When ZnTe (phase not stated) is measured, the ionisation energy is 5.76 eV (photothreshold). Within vdW-DF2, the (100) surface plane of tetragonal zinc telluride [P4₂/mnm] (slab thickness = 18.5 Å) is found to have an IP of 5.53 eV.

Within HSE, the (001) surface plane of monoclinic ordered In₀.₅Al₀.₅Se [C2/c] (slab thickness = 17.2 Å) is found to have an IP of 5.18 eV.

The (11-20) surface plane of rhombohedral ordered Hg₀.₄Zn₀.₆Se₀.₄Te₀.₆ [R3m] (slab thickness = 6.5 Å) was studied in BEEF-vdW, where its IP equals 5.53 eV.

A 2D sheet of monoclinic CaSn₂Br₆ [C2/m] (1-layer-thick film) was studied in r²SCAN-L, where its IP equals 6.64 eV.

Within GGA-PBEsol, the (110) surface plane of zinc blende beryllium polonide (slab thickness = 10.3 Å) is found to have an IP of 4.74 eV.

The (10-10) surface of MgCdZnS3 [P63mc] (10.3 Å film) was studied in HSE, where its IP equals 4.86 eV.

Within HSE, the (11-20) surface plane of rhombohedral HgZn₂S₂Se [R3m] (slab thickness = 3.9 Å) is found to have an IP of 6.61 eV.

Within WC, the (110) surface plane of cubic SrCaSn [F-43m] (slab thickness = 13.6 Å) is found to have an IP of 3.26 eV.

The (11-20) surface plane of trigonal SrCu₂Se₂ [P-3m1] (slab thickness = 8.2 Å) was studied in HSE, where its IP equals 4.34 eV.

The (001) surface of SrCuS2 [Cmcm] (4.5 Å film) was studied in HSE, where its IP equals 5.64 eV.

The (110) surface of GaVO4 [Cmcm] (4.6 Å film) was studied in GGA-PBEsol, where its IP equals 8.35 eV.

Within HSEsol, a 2D sheet of orthorhombic MoSeTe [Pnnm] (N = 3 layers) is found to have an IP of 5.32 eV.

Measurements on SnO (P4/nmm) find an ionisation energy of 4.65 eV (film, p-type, measured in air, photoelectron spectroscopy in air). Within HISS, a 2D sheet of orthorhombic tin monoxide [Pca2₁] (1-layer-thick film) is found to have an IP of 6.24 eV.

Within SCAN, the (100) surface plane of orthorhombic ordered AlP₀.₅As₀.₅ [Pca2₁] (slab thickness = 6.8 Å) is found to have an IP of 5.91 eV.

Within DFT-LDA, a (010) film of Hg3ZnS4 (about 8 Å thick (on the ordered crystal's own axes)) is found to have an IP of 5.76 eV.

Within HSE, the (11-20) surface of HgZnSeTe [P3m1] (8.6 Å film) is found to have an IP of 5.77 eV.

The (010) surface plane of orthorhombic Sr₂ZrO₄ [Pbam] (slab thickness = 5.1 Å) was studied in mTASK, where its IP equals 3.66 eV.

A F_O center (next to 2 Ge and 1 Pd) in a sheet of Pd₂GeO₆ (1 of 30 replaced) was studied in r²SCAN, where its IP equals 7.35 eV.

Within EV93, the (11-20) surface of Mg2Zn3Se2Te3 [R3m] (6.4 Å film) is found to have an IP of 5.14 eV.

The (100) surface plane of orthorhombic In₃AsSSe₂ [Pmn2₁] (slab thickness = 8.2 Å) was studied in HSE, where its IP equals 6.16 eV.

Within r²SCAN, the (010) surface plane of monoclinic Bi₂Te₂Se [P2₁/m] (slab thickness = 8.7 Å) is found to have an IP of 5.54 eV.

Within r²SCAN+D3(BJ), the (11-20) surface of Zn4SSe2Te [R3m] (8.0 Å film) is found to have an IP of 5.78 eV.

A sheet of Bi2Sb4S4Te5 [Cm] (2 layers) was studied in rVV10 (remark: doubtful), where its IP equals 5.20 eV.

Within r²SCAN, the (010) surface plane of orthorhombic magnesium orthosilicate [Fddd] (slab thickness = 7.0 Å) is found to have an IP of 7.46 eV.

Within HSE12s, a 2D sheet of monoclinic SnPt₃S₈ [P2/m] (1-layer-thick film) is found to have an IP of 6.90 eV.

The (100) surface plane of orthorhombic BaCu₂HfSe₄ [I222] (slab thickness = 12.6 Å) was studied in HSE, where its IP equals 5.89 eV.

The (10-10) surface plane of hexagonal NaICl₂ [P6₃/mmc] (slab thickness = 3.8 Å) was studied in HSE, where its IP equals 6.69 eV.

Within r²SCAN+D3(BJ), a 2D sheet of 16H polytype of cadmium iodide [P6₃mc] (1-layer-thick film) is found to have an IP of 6.65 eV.

Within HISS, a sheet of Bi2Sb2S3Te3 [P2/m] (1 layer) is found to have an IP of 5.47 eV.

Within r²SCAN+D3(BJ), a 2D sheet of monoclinic zirconium trisulfide [P2₁/m] (N = 2 layers) is found to have an IP of 6.26 eV.

Within r²SCAN, the (010) surface plane of monoclinic RhAsTe [P2₁/c] (slab thickness = 12.3 Å) is found to have an IP of 4.92 eV.

Within HSE, the (100) surface plane of tetragonal ordered CdS₀.₂Se₀.₈ [I-4m2] (slab thickness = 6.4 Å) is found to have an IP of 6.17 eV.